Relaxed structures from a DFT study of Mo at the coincidence interface of Ir(111) with Ta-terminated WC-type TaN(0001)

They can include metastable forms and reference structures, such as a clean host or a free molecule. Learned potentials proposed many of the starting structures, and made any amorphous part.

A slab (Ir95MoN39Ta52, net moment 3.9 μB), relaxed in r2SCAN with the first 42 atoms held:
187
Lattice="10.8748 0 0 -5.4374 9.4178 0 0 0 34.94" pbc="T T F"
N 0.794 2.904 13.614
N 3.691 3.576 13.62
N -1.304 5.081 13.62
N 1.628 5.771 13.597
N 4.528 6.481 13.614
N -0.437 7.926 13.614
N 2.497 8.654 13.62
N 2.89 0.687 13.651
N 5.841 1.395 13.658
N 8.748 2.189 13.658
N 6.608 4.309 13.658
N -3.405 7.219 13.651
N 5.399 9.405 13.651
Ta 4.644 0.145 15.103
Ta 7.623 0.894 15.105
Ta -0.446 1.777 15.103
Ta 2.394 2.377 15.102
Ta 5.282 3.017 15.105
Ta 8.292 3.983 15.105
Ta 0.354 4.648 15.075
Ta 3.237 5.228 15.075
Ta 6.123 5.971 15.103
Ta -1.693 6.804 15.102
Ta 1.293 7.435 15.075
Ta 4.184 8.131 15.102
Ta -3.809 8.91 15.086
Ir 1.628 5.771 17.238
Ir 1.616 1.017 17.322
Ir 0.355 3.316 17.318
Ir 3.124 3.526 17.295
Ir -1.064 5.597 17.295
Ir 4.391 5.895 17.318
Ir 0.139 8.101 17.318
Ir 5.751 8.137 17.322
Ir -2.483 8.158 17.322
Ir 2.824 8.189 17.295
Ir 9.727 0.962 17.374
Ir 4.289 1.16 17.374
Ir 7.18 5.771 17.374
Ir 6.96 1.103 17.509
Ir 8.442 3.304 17.509
Ir 5.795 3.487 17.509
Ta 4.556 0.216 6.505
Ta 7.484 0.942 6.506
Ta -0.464 1.665 6.505
Ta 2.465 2.388 6.504
Ta 5.393 3.113 6.506
Ta 8.319 3.838 6.506
Ta 0.372 4.562 6.5
Ta 3.302 5.287 6.5
Ta 6.229 6.012 6.505
Ta -1.72 6.736 6.504
Ta 1.209 7.462 6.5
Ta 4.138 8.186 6.504
Ta -3.809 8.91 6.506
N 2.883 0.697 7.97
N 5.811 1.423 7.97
N 8.739 2.149 7.97
N 0.792 2.872 7.966
N 3.72 3.595 7.966
N 6.646 4.321 7.971
N -1.302 5.046 7.966
N 1.628 5.77 7.961
N 4.557 6.495 7.966
N -3.393 7.22 7.97
N -0.464 7.944 7.966
N 2.466 8.67 7.966
N 5.394 9.394 7.97
Ta 4.557 0.215 9.36
Ta 7.486 0.942 9.361
Ta -0.463 1.667 9.36
Ta 2.465 2.388 9.357
Ta 5.393 3.112 9.361
Ta 8.318 3.84 9.361
Ta 0.372 4.564 9.351
Ta 3.301 5.286 9.351
Ta 6.227 6.012 9.36
Ta -1.72 6.737 9.357
Ta 1.211 7.462 9.35
Ta 4.139 8.187 9.357
Ta -3.809 8.91 9.361
N 2.886 0.696 10.799
N 5.815 1.421 10.8
N 8.738 2.153 10.799
N 0.792 2.873 10.789
N 3.721 3.59 10.789
N 6.643 4.319 10.799
N -1.307 5.048 10.789
N 1.628 5.771 10.778
N 4.556 6.495 10.789
N -3.395 7.218 10.799
N -0.463 7.943 10.789
N 2.47 8.673 10.789
N 5.394 9.397 10.799
Ta 4.565 0.209 12.232
Ta 7.494 0.944 12.236
Ta -0.461 1.677 12.232
Ta 2.466 2.384 12.226
Ta 5.391 3.104 12.236
Ta 8.312 3.846 12.236
Ta 0.37 4.569 12.212
Ta 3.297 5.282 12.212
Ta 6.218 6.008 12.232
Ta -1.723 6.738 12.226
Ta 1.217 7.461 12.212
Ta 4.142 8.189 12.226
Ta -3.809 8.91 12.234
Ir 0.256 0.256 19.61
Ir 2.976 0.299 19.61
Ir 5.648 0.262 19.65
Ir 8.37 0.26 19.646
Ir -1.047 2.589 19.65
Ir 1.657 2.651 19.617
Ir 4.36 2.689 19.645
Ir -2.408 4.947 19.646
Ir 0.295 4.965 19.612
Ir 2.992 5.02 19.612
Ir 5.721 5.045 19.649
Ir -3.784 7.341 19.61
Ir -1.087 7.307 19.617
Ir 1.597 7.329 19.613
Ir 4.316 7.356 19.617
Ir 7.066 2.631 19.721
Ir 0.292 1.833 21.84
Ir 2.992 1.85 21.843
Ir -1.067 4.182 21.843
Ir 1.645 4.2 21.835
Ir 4.353 4.23 21.843
Ir 0.261 6.542 21.835
Ir -2.447 6.551 21.843
Ir 2.982 6.57 21.835
Ir 5.709 6.581 21.84
Ir -3.809 8.91 21.839
Ir -1.113 8.898 21.84
Ir 1.601 8.9 21.843
Ir 4.343 8.911 21.843
Ir 5.696 1.849 21.86
Ir 8.43 1.836 21.859
Ir 7.074 4.21 21.859
Ir 4.355 1.061 24.048
Ir 9.783 1.068 24.048
Ir 7.063 5.765 24.048
Ir 1.632 1.058 24.084
Ir 7.066 1.058 24.066
Ir 0.275 3.411 24.07
Ir 2.99 3.412 24.068
Ir 5.705 3.418 24.067
Ir 8.43 3.417 24.066
Ir -1.094 5.771 24.069
Ir 1.629 5.771 24.059
Ir 4.348 5.778 24.07
Ir -2.454 8.125 24.085
Ir 0.263 8.123 24.07
Ir 2.991 8.129 24.069
Ir 5.71 8.13 24.084
Ir 0.289 0.269 26.33
Ir 2.974 0.265 26.329
Ir 5.702 0.28 26.267
Ir 8.432 0.283 26.266
Ir -1.089 2.624 26.267
Ir 1.634 2.631 26.283
Ir 4.35 2.623 26.265
Ir 7.067 2.632 26.285
Ir -2.457 4.988 26.265
Ir 0.268 4.982 26.279
Ir 2.992 4.986 26.28
Ir 5.713 4.99 26.267
Ir -1.09 7.336 26.283
Ir 1.629 7.343 26.279
Ir 4.347 7.343 26.284
Ir -3.81 7.359 26.329
Ir 5.698 1.839 28.445
Ir 8.438 1.841 28.445
Ir 7.067 4.213 28.444
Ir 0.279 1.863 28.457
Ir 2.985 1.859 28.459
Ir -1.091 4.198 28.453
Ir 1.633 4.196 28.451
Ir 4.353 4.2 28.454
Ir -2.435 6.554 28.458
Ir 0.266 6.555 28.451
Ir 2.992 6.56 28.451
Ir 5.691 6.555 28.458
Mo -3.808 8.91 28.453
Ir -1.08 8.893 28.457
Ir 1.629 8.914 28.453
Ir 4.34 8.9 28.46

A slab (Ir96MoN39Ta52, net moment 1.3 μB), relaxed in r2SCAN with the first 42 atoms held:
188
Lattice="10.8748 0 0 -5.4374 9.4178 0 0 0 34.94" pbc="T T F"
N 0.794 2.904 13.614
N 3.691 3.576 13.62
N -1.304 5.081 13.62
N 1.628 5.771 13.597
N 4.528 6.481 13.614
N -0.437 7.926 13.614
N 2.497 8.654 13.62
N 2.89 0.687 13.651
N 5.841 1.395 13.658
N 8.748 2.189 13.658
N 6.608 4.309 13.658
N -3.405 7.219 13.651
N 5.399 9.405 13.651
Ta 4.644 0.145 15.103
Ta 7.623 0.894 15.105
Ta -0.446 1.777 15.103
Ta 2.394 2.377 15.102
Ta 5.282 3.017 15.105
Ta 8.292 3.983 15.105
Ta 0.354 4.648 15.075
Ta 3.237 5.228 15.075
Ta 6.123 5.971 15.103
Ta -1.693 6.804 15.102
Ta 1.293 7.435 15.075
Ta 4.184 8.131 15.102
Ta -3.809 8.91 15.086
Ir 1.628 5.771 17.238
Ir 1.616 1.017 17.322
Ir 0.355 3.316 17.318
Ir 3.124 3.526 17.295
Ir -1.064 5.597 17.295
Ir 4.391 5.895 17.318
Ir 0.139 8.101 17.318
Ir 5.751 8.137 17.322
Ir -2.483 8.158 17.322
Ir 2.824 8.189 17.295
Ir 9.727 0.962 17.374
Ir 4.289 1.16 17.374
Ir 7.18 5.771 17.374
Ir 6.96 1.103 17.509
Ir 8.442 3.304 17.509
Ir 5.795 3.487 17.509
Mo 5.814 7.702 4.649
Ta 4.552 0.225 6.505
Ta 7.479 0.934 6.505
Ta -0.473 1.697 6.478
Ta 2.47 2.4 6.503
Ta 5.402 3.113 6.505
Ta 8.325 3.828 6.505
Ta 0.373 4.563 6.503
Ta 3.279 5.263 6.473
Ta 6.235 5.997 6.52
Ta -1.687 6.728 6.476
Ta 1.198 7.461 6.499
Ta 4.124 8.188 6.518
Ta -3.8 8.922 6.522
N 2.92 0.733 7.991
N 5.811 1.423 7.971
N 8.742 2.151 7.965
N 0.789 2.874 7.961
N 3.716 3.597 7.961
N 6.659 4.271 7.992
N -1.299 5.047 7.961
N 1.627 5.767 7.956
N 4.559 6.498 7.95
N -3.396 7.221 7.954
N -0.464 7.94 7.961
N 2.417 8.685 7.988
N 5.394 9.391 7.954
Ta 3.304 5.29 9.344
Ta 4.558 0.217 9.363
Ta 7.483 0.942 9.364
Ta -0.461 1.663 9.353
Ta 2.466 2.393 9.359
Ta 5.394 3.11 9.364
Ta 8.322 3.836 9.364
Ta 0.372 4.564 9.354
Ta 6.229 6.005 9.364
Ta -1.724 6.737 9.35
Ta 1.206 7.46 9.353
Ta 4.132 8.189 9.36
Ta -3.804 8.915 9.365
N 2.887 0.698 10.801
N 5.815 1.421 10.8
N 8.741 2.153 10.8
N 0.791 2.872 10.789
N 3.72 3.593 10.79
N 6.644 4.317 10.802
N -1.307 5.05 10.79
N 1.629 5.77 10.778
N 4.555 6.495 10.786
N -3.395 7.218 10.796
N -0.465 7.941 10.789
N 2.468 8.673 10.792
N 5.393 9.397 10.796
Ta 4.565 0.209 12.233
Ta 7.494 0.944 12.237
Ta -0.461 1.677 12.23
Ta 2.466 2.385 12.227
Ta 5.39 3.104 12.237
Ta 8.313 3.845 12.237
Ta 0.37 4.569 12.213
Ta 3.297 5.282 12.211
Ta 6.218 6.008 12.23
Ta -1.724 6.738 12.225
Ta 1.216 7.46 12.213
Ta 4.142 8.189 12.225
Ta -3.809 8.91 12.233
Ir 0.255 0.256 19.609
Ir 2.976 0.299 19.609
Ir 8.369 0.262 19.648
Ir 1.656 2.651 19.62
Ir 4.361 2.688 19.647
Ir -2.409 4.944 19.648
Ir 0.295 4.964 19.613
Ir 2.991 5.02 19.614
Ir -3.785 7.34 19.609
Ir -1.088 7.306 19.62
Ir 1.596 7.329 19.614
Ir 4.316 7.356 19.619
Ir 5.65 0.263 19.651
Ir -1.049 2.59 19.651
Ir 7.066 2.631 19.712
Ir 5.721 5.042 19.651
Ir 0.288 1.833 21.84
Ir 2.994 1.85 21.842
Ir -1.07 4.181 21.846
Ir 1.644 4.199 21.836
Ir 4.354 4.228 21.846
Ir -2.448 6.549 21.843
Ir 0.26 6.543 21.836
Ir 2.982 6.569 21.836
Ir 5.709 6.578 21.84
Ir -3.809 8.91 21.831
Ir -1.111 8.9 21.84
Ir 1.602 8.902 21.846
Ir 4.341 8.912 21.843
Ir 5.695 1.848 21.861
Ir 8.431 1.835 21.861
Ir 7.074 4.211 21.861
Ir 1.63 1.06 24.076
Ir 4.344 1.055 24.072
Ir 7.064 1.058 24.069
Ir 9.791 1.061 24.072
Ir 0.274 3.415 24.067
Ir 2.989 3.416 24.066
Ir 5.704 3.419 24.069
Ir 8.429 3.416 24.069
Ir -1.091 5.769 24.066
Ir 1.628 5.77 24.057
Ir 4.344 5.775 24.068
Ir 7.062 5.776 24.072
Ir -2.452 8.124 24.076
Ir 0.266 8.12 24.068
Ir 2.986 8.126 24.066
Ir 5.706 8.127 24.075
Ir 0.271 0.277 26.282
Ir 2.988 0.274 26.282
Ir 5.706 0.274 26.278
Ir 8.426 0.277 26.277
Ir -1.088 2.631 26.279
Ir 1.632 2.631 26.279
Ir 4.347 2.63 26.276
Ir 7.066 2.631 26.276
Ir -2.45 4.986 26.277
Ir 0.271 4.984 26.276
Ir 2.987 4.987 26.276
Ir 5.705 4.987 26.279
Ir -3.81 7.341 26.282
Ir -1.091 7.337 26.279
Ir 1.627 7.339 26.276
Ir 4.345 7.342 26.279
Ir 5.707 1.845 28.449
Ir 8.426 1.846 28.449
Ir -1.089 4.199 28.448
Ir 1.632 4.2 28.448
Ir 4.349 4.201 28.448
Ir 7.066 4.201 28.449
Ir 0.269 6.553 28.448
Ir 2.988 6.557 28.448
Ir 1.628 8.91 28.448
Ir 0.271 1.847 28.451
Ir 2.991 1.845 28.452
Ir -2.451 6.554 28.452
Ir 5.705 6.555 28.451
Ir -3.809 8.909 28.454
Ir -1.089 8.908 28.451
Ir 4.348 8.912 28.452

A slab (Ir96MoN39Ta52, net moment 2.4 μB), relaxed in r2SCAN with the first 42 atoms held:
188
Lattice="10.8748 0 0 -5.4374 9.4178 0 0 0 34.94" pbc="T T F"
N 0.794 2.904 13.614
N 3.691 3.576 13.62
N -1.304 5.081 13.62
N 1.628 5.771 13.597
N 4.528 6.481 13.614
N -0.437 7.926 13.614
N 2.497 8.654 13.62
N 2.89 0.687 13.651
N 5.841 1.395 13.658
N 8.748 2.189 13.658
N 6.608 4.309 13.658
N -3.405 7.219 13.651
N 5.399 9.405 13.651
Ta 4.644 0.145 15.103
Ta 7.623 0.894 15.105
Ta -0.446 1.777 15.103
Ta 2.394 2.377 15.102
Ta 5.282 3.017 15.105
Ta 8.292 3.983 15.105
Ta 0.354 4.648 15.075
Ta 3.237 5.228 15.075
Ta 6.123 5.971 15.103
Ta -1.693 6.804 15.102
Ta 1.293 7.435 15.075
Ta 4.184 8.131 15.102
Ta -3.809 8.91 15.086
Ir 1.628 5.771 17.238
Ir 1.616 1.017 17.322
Ir 0.355 3.316 17.318
Ir 3.124 3.526 17.295
Ir -1.064 5.597 17.295
Ir 4.391 5.895 17.318
Ir 0.139 8.101 17.318
Ir 5.751 8.137 17.322
Ir -2.483 8.158 17.322
Ir 2.824 8.189 17.295
Ir 9.727 0.962 17.374
Ir 4.289 1.16 17.374
Ir 7.18 5.771 17.374
Ir 6.96 1.103 17.509
Ir 8.442 3.304 17.509
Ir 5.795 3.487 17.509
Mo 5.396 9.394 4.611
Ta 4.588 0.231 6.497
Ta 7.519 0.933 6.495
Ta -0.46 1.651 6.509
Ta 2.439 2.363 6.493
Ta 5.394 3.114 6.503
Ta 8.291 3.859 6.498
Ta 0.386 4.584 6.494
Ta 3.298 5.251 6.491
Ta 6.219 6.047 6.495
Ta -1.707 6.715 6.497
Ta 1.184 7.464 6.494
Ta 4.148 8.197 6.506
Ta -3.823 8.913 6.51
N 2.899 0.731 7.976
N 5.808 1.423 7.957
N 8.703 2.146 7.978
N 0.825 2.882 7.974
N 3.722 3.599 7.953
N 6.649 4.318 7.957
N -1.304 5.054 7.963
N 1.623 5.765 7.957
N 4.578 6.466 7.973
N -3.401 7.186 7.978
N -0.457 7.943 7.962
N 2.441 8.695 7.975
N 5.393 9.394 7.984
Ta 0.372 4.561 9.35
Ta 3.304 5.288 9.347
Ta 1.213 7.463 9.35
Ta 4.554 0.216 9.357
Ta 7.481 0.945 9.361
Ta -0.463 1.67 9.366
Ta 2.47 2.391 9.356
Ta 5.393 3.112 9.357
Ta 8.319 3.837 9.358
Ta 6.228 6.006 9.36
Ta -1.722 6.738 9.356
Ta 4.137 8.185 9.362
Ta -3.806 8.909 9.367
N 2.887 0.696 10.801
N 5.815 1.422 10.798
N 8.737 2.155 10.802
N 0.793 2.874 10.792
N 3.721 3.59 10.788
N 6.643 4.319 10.798
N -1.307 5.049 10.79
N 1.628 5.77 10.778
N 4.555 6.494 10.791
N -3.395 7.217 10.802
N -0.463 7.944 10.79
N 2.469 8.674 10.793
N 5.394 9.397 10.8
Ta 4.565 0.209 12.23
Ta 7.494 0.944 12.236
Ta -0.461 1.678 12.231
Ta 2.466 2.384 12.226
Ta 5.39 3.104 12.234
Ta 8.312 3.846 12.235
Ta 0.37 4.57 12.212
Ta 3.297 5.282 12.211
Ta 6.218 6.007 12.232
Ta -1.723 6.738 12.226
Ta 1.217 7.46 12.212
Ta 4.142 8.189 12.226
Ta -3.809 8.91 12.233
Ir 0.256 0.257 19.609
Ir 2.977 0.299 19.609
Ir 8.369 0.262 19.648
Ir 1.656 2.651 19.619
Ir 4.362 2.689 19.647
Ir -2.409 4.945 19.648
Ir 0.295 4.965 19.613
Ir 2.992 5.02 19.614
Ir -3.785 7.34 19.609
Ir -1.088 7.307 19.619
Ir 1.597 7.329 19.614
Ir 4.317 7.356 19.619
Ir 5.65 0.263 19.651
Ir -1.049 2.59 19.651
Ir 7.066 2.631 19.712
Ir 5.721 5.043 19.651
Ir 0.288 1.833 21.84
Ir 2.995 1.85 21.842
Ir -1.069 4.182 21.846
Ir 1.645 4.199 21.836
Ir 4.355 4.228 21.846
Ir -2.448 6.549 21.842
Ir 0.261 6.543 21.836
Ir 2.983 6.569 21.836
Ir 5.71 6.578 21.84
Ir -3.808 8.91 21.831
Ir -1.111 8.901 21.84
Ir 1.603 8.902 21.846
Ir 4.342 8.912 21.843
Ir 5.696 1.848 21.861
Ir 8.432 1.835 21.861
Ir 7.074 4.211 21.861
Ir 1.631 1.061 24.075
Ir 4.345 1.056 24.072
Ir 7.065 1.058 24.069
Ir 9.792 1.062 24.072
Ir 0.275 3.416 24.067
Ir 2.99 3.416 24.066
Ir 5.705 3.42 24.069
Ir 8.43 3.416 24.069
Ir -1.09 5.769 24.066
Ir 1.629 5.771 24.057
Ir 4.345 5.776 24.068
Ir 7.063 5.776 24.071
Ir -2.451 8.124 24.076
Ir 0.267 8.121 24.067
Ir 2.987 8.127 24.066
Ir 5.707 8.128 24.075
Ir 0.272 0.277 26.282
Ir 2.989 0.275 26.281
Ir 5.707 0.275 26.278
Ir 8.427 0.277 26.277
Ir -1.087 2.632 26.278
Ir 1.633 2.632 26.279
Ir 4.348 2.631 26.276
Ir 7.067 2.632 26.276
Ir -2.449 4.987 26.276
Ir 0.272 4.985 26.276
Ir 2.988 4.988 26.276
Ir 5.706 4.988 26.278
Ir -3.809 7.341 26.282
Ir -1.09 7.337 26.279
Ir 1.628 7.339 26.276
Ir 4.346 7.343 26.279
Ir 5.708 1.846 28.449
Ir 8.427 1.847 28.448
Ir -1.088 4.2 28.448
Ir 1.633 4.201 28.448
Ir 4.35 4.202 28.448
Ir 7.067 4.201 28.449
Ir 0.269 6.554 28.448
Ir 2.989 6.557 28.448
Ir 1.629 8.911 28.448
Ir 0.272 1.848 28.451
Ir 2.992 1.845 28.452
Ir -2.45 6.554 28.452
Ir 5.706 6.556 28.451
Ir -3.808 8.91 28.454
Ir -1.088 8.908 28.451
Ir 4.349 8.913 28.452
